Calculated properties

Q: What does PBEsol give for orthorhombic lanthanum scandate (No. 62) (uniaxial strain ∥ [100]: +4.5%, transverse dimensions constant)?
A: The lowest optical phonon frequency at Γ (imaginary shown as negative) is 82.30 1/cm.